Simulation summary

Q: What does rev-vdW-DF2 give for the RuCl4* → RuCl3* + Cl* step on ruthenium/silicon-terminated CsCl-type RuSi(110) (remark: further bonds break past the saddle)?
A: The transition-state Ru–Cl bond length for the bond being broken is 2.83 angstrom, the magnitude of the imaginary frequency at the transition state in the rigid-slab approximation is 114 cm⁻¹, the transition-state net Bader charge of the adsorbate is -1.63 e and the ΔZPE‡ (forward) is -0.03 eV.

Q: What does rev-vdW-DF2 give for the surface reaction RuCl4* + AlH2* ⟶ AlH2Cl* + RuCl3* on the Al-terminated RuAl(100) slab?
A: The transition-state Ru–Cl bond length for the bond being broken is 3.03 angstrom, the Cl-Al bond length in the transition state (forming bond) is 3.16 angstrom, the magnitude of the imaginary frequency at the transition state in the rigid-slab approximation is 135 cm⁻¹, the transition-state net Bader charge of the adsorbate is -3.71 e and the ΔZPE‡ (forward) is -0.01 eV.